crystal, symmetry, theory, E(VB) − E(VB−1) [eV]
ordered Cs0.4Rb0.6Br, No. 12, r2SCAN+rVV10, 0.00
K(F2)2(HF2), C2/m, r²SCAN, 0.00